Calculated properties

According to hybrid DFT (HSE06), C40 CrSi2 (P6222) (+4.5% uniaxial strain along [11-20]) has a calculated band gap of 1.29 eV. Experimentally, unstrained CrSi2 (P6222) has a band gap of 0.3 eV (300 K).
According to HISS, tetragonal NbTi3N4 (No. 139) has a calculated band gap of 0.00 eV.